Q: What does DFT-r2SCAN give for Rb2CuV2O12P2 (space group No. 14) (T/K = 300)?
A: The frequency below which heat is carried in 100 nm grains (50%) is 80 cm-1.

Q: What does r2SCAN+rVV10 with HSE06 band edges give for an Ia-3 Y2O3(110)/Pm-3m CsPbBr3(110) junction (remark: this method missed its lab check)?
A: The conduction offset (film less substrate) is 2.34 eV.

Q: What does DFT-HSE06 give for a silver interstitial defect in glassy La18.18Si18.18O63.64 (remark: this method failed its lab check; a learned potential made the glass)?
A: The standard deviation over sites of the transition level above valence band (+2/+1) is 0.18 eV, the standard deviation over sites of the transition level above valence band (+1/0) is 0.19 eV, the standard deviation over sites of the transition level above valence band (0/-1) is 0.32 eV and the standard deviation over sites of the transition level above valence band (+1/-1) is 0.19 eV.

Task: estimate the r2SCAN+rVV10 with HSE06 band edges result for P4mm PbTiO3(100) on I4/mmm Bi2O2Se(101) (remark: this method missed its lab check).
Answer: conduction offset (film less substrate) 1.65 eV